Ta3Nb2W5 (P2/m), (110) surface, 4.7 Å film by optPBE-vdW (remark: doubtful: it includes the strain energy of another functional's geometry) -> surface energy 3.15 J/m²
tetragonal La$_{5}$Ga$_{2}$Sn (No. 140), neutral Ga antisite on the Sn site ($\mathrm{Ga_{Sn}}$), 32-atom cell, μ$_{i}$ = μ$_{i}$(pure element) by r2SCAN meta-GGA -> formation energy 0.96 eV
tetragonal Ti$_{5}$TaIr$_{2}$ (No. 115), Ni-on-Ir substitution ($\mathrm{Ni_{Ir}}$), site fraction 1/8 by HSE06 hybrid DFT -> substitution energy 2.12 eV
tetragonal V$_{4}$Ru$_{4}$Ni$_{5}$ (No. 87), (100) surface, 9.2 Å thick by HSE06 hybrid DFT -> density of states within about 0.2 eV of the Fermi level 0.449 states/eV per atom
cubic Y$_{2}$RuCo (No. 225) by PBEsol+DMFT -> calculated band gap 0.00 eV
monoclinic Au$_{8}$Al (No. 12), (100) surface, 17.6 Å thick by DFT (PBEsol) -> density of states within about 0.2 eV of the Fermi level 0.309 states/eV per atom
orthorhombic GeGa$_{2}$O$_{4}$ (No. 40), N-on-O substitution ($\mathrm{N_{O}}$) (site 1 of 3), site fraction 1/24 by HSE06 hybrid DFT -> calculated widest gap near the Fermi level 2.180 eV, calculated gap between filled and empty levels 2.150 eV, net spin moment of the cell 1 μB, largest spin moment on one atom 0.663 μB
tetragonal Ti$_{5}$ZnGa$_{2}$ (No. 139), (100) surface, 4.0 Å thick by DFT-LDA -> density of states within about 0.2 eV of the Fermi level 1.477 states/eV per atom
hexagonal Fr$_{3}$As (No. 194), neutral vacant As site ($\mathrm{Va_{As}}$), periodic cell with 24 atoms by mTASK -> density of states within about 0.4 eV of the Fermi level 0.294 states/eV per atom
cubic Pu$_{3}$Ga (No. 221), (311) surface, 4.0 Å thick by DFT-LDA (remark: not the ground state) -> net magnetic moment 4.37 μB per atom
orthorhombic Li$_{2}$MgCl$_{4}$ (No. 65), Sb-on-Mg substitution ($\mathrm{Sb_{Mg}}$), site fraction 1/4 by r2SCAN meta-GGA -> net spin moment of the cell 0.998 μB, largest spin moment on one atom 0.382 μB
Pt2NiSi4 (R-3m) by HSE12s -> calculated band gap 0.00 eV
tetragonal Au$_{5}$AgZn$_{4}$ (No. 123), (110) surface, 4.3 Å thick by HSE06 hybrid DFT -> calculated band gap 0.00 eV
tetragonal La$_{2}$Au$_{2}$Al (No. 127), (101) surface, 10.8 Å thick by r2SCAN meta-GGA -> mean distance to the nearest neighbour 2.888 Å, distance between the film's outermost nuclei 9.636 Å, shortest distance between two atoms 2.621 Å
orthorhombic Sn$_{3}$Si$_{6}$C (No. 44) by DFT (PBEsol) -> bulk modulus 80 GPa
tetragonal ZnBr$_{2}$ (No. 122), (110) surface, 10.2 Å thick by DFT (PBEsol) -> calculated band gap 3.12 eV